First-principles data

Compound; Space group; System; Theory; Remark; Reduction of the lattice thermal conductivity at 300 K [%]; Added thermal resistivity at 300 K [m K/kW]
C; Fd-3m; Cu on C's site, charge -1, 2 unpaired electrons, no free-carrier scattering, 1e20 defects/cm³; r2SCAN + T-matrix and Boltzmann transport; "this method missed its lab check on dopants that give free carriers; leaves out scattering by the defect's spin or reorientation; rough, as its spin state depends on the k-points"; 82; 1.9
3C-SiC; F-43m; Cu on C's site, charge +3, Cu relaxed off the site, like an interstitial beside a vacancy, no free-carrier scattering, 1e20 defects/cm³; PBEsol (partly with r2SCAN force constants) + T-matrix and Boltzmann transport; "the same calculation in r2SCAN missed its lab check on dopants that give free carriers; the defect's scattering is probably a little low; may not be converged in the phonon mesh; from a small supercell, whose images affect the defect strongly"; 67; 4.2